Mg diffusion along the coincidence interface of Cu(111) with C-terminated 3C-SiC(-1-1-1) (matched at 13:9 surface cells, rotated by 13.9°, SiC strained by -1.4% and -1.4%) was studied in RPBE (remark: the same calculation in r2SCAN missed its lab check; an idealized interface), where its energy of the substitutional Mg above the most stable state of Mg there equals 0.00 eV and its energy of the pair of substitutional Mg and a vacancy on Cu sites above the most stable state of Mg there equals 0.28 eV.
Within ωB97M-V/C-PCM//B3LYP-D4, the aqueous cleavage of the Si-N bond of Si(OSiH3)3-NHSiH3 (a cluster model of silicon oxynitride) by HF2⁻ with NH4⁺ (3 further explicit waters, etchant at 1 mol/L, its parts already together, associative path) (remark: this method missed its lab check; the change with temperature is unreliable; ωB97M-V's Si-N barriers are far below those from measured etch rates) is found to have a log10 of the Eyring rate per bond in s⁻¹ (80 °C, 1 mol/L of preassociated etchant) of 2.0.
Within RPBE on rescaled r2SCAN geometries, a freestanding 1.21-nm-diameter nanowire oriented along the [110] direction of Al<sub>3</sub>Ru<sub>2</sub> [I4/mmm] (37 atoms per repeat, as Al22Ru15) (remark: this method missed its lab check on elements' work functions) is found to have a work function of 4.12 eV.
The reaction SbH* → Sb* + H* (decomposition of an adsorbed fragment; the group's H moves to a surface Ge atom that is two bonds from its site) bridging the two atoms of one dimer (Ge and Ge) on otherwise adsorbate-free Ge(001)-(2×1) (2.56 nm² cell) was studied in HSE06-D3(BJ)//r2SCAN+rVV10 (remark: r2SCAN+rVV10 missed its lab check on barriers), where its activation barrier equals 0.88 eV and its reverse barrier equals 0.67 eV.
Within GGA-PBEsol, diffusion of P along the fcc Rh Σ5 (310)[001] symmetric tilt GB (remark: the same calculation in r2SCAN missed its lab check) is found to have an energy of the substitutional P above the most stable state of P there of 0.37 eV, an energy of the pair of substitutional P and a vacancy on Rh sites above the most stable state of P there of 1.41 eV and an energy of the P interstitial or interstitialcy above the most stable state of P there of 0.00 eV.
Mg on Al's site next to S on N's site in wurtzite AlN [P63mc] (charge +1, spin 1/2, about Cs symmetry, nucleus: N with 3 Al at 1.90 to 1.96 Å and 1 Mg at 2.12 Å, with the most spin) was studied in PBEsol on HSE06 geometries, where its isotropic ¹⁴N hyperfine coupling a equals 10.3 MHz, its axial ¹⁴N hyperfine coupling b (A∥ = a + 2b) equals 21.3 MHz, its quadrupole coupling eQVzz/h of ¹⁴N equals 3.11 MHz and its net spin on the atom (in its Voronoi cell) equals 0.457 electrons.
Ca on Ga's site next to a vacancy of N in wurtzite GaN [P63mc] (charge 0, atom: Ga with 3 N at 1.92 to 1.96 Å, 1.9 Å from the defect) was studied in PBEsol ΔSCF on r2SCAN geometries (remark: such values missed their lab check, which had only other elements), where its core-level Ga 2p binding-energy shift (relative to the perfect crystal) equals 0.20 eV.
Within LAK ΔSCF on r2SCAN geometries, an O atom (of a hydroxyl; neighbours Ga at 1.92 Å (which has 5 O), Zn at 2.17 Å (5 O), Zn at 2.31 Å (5 O); H at 0.984 Å; 0.98 Å from the defect) at interstitial H (charge -1; as a hydroxyl; nearest metals Ga at 2.5 Å, Zn at 2.5 Å, Ga at 2.5 Å, Ga at 2.5 Å and Ga at 2.7 Å) in non-crystalline In–Ga–Zn oxide with [In]:[Ga]:[Zn] = 1:4:1 (remark: a learned potential made the glass; metals trap two of the electrons, and in HSE06 such forms are almost never as stable as charge +1; includes a lasting rearrangement of the glass; without the cell's charged background, about 0.2 eV higher per unit of positive charge) is found to have a core-level O 1s binding-energy shift (relative to its element's mean in the defect-free film) of 0.48 eV.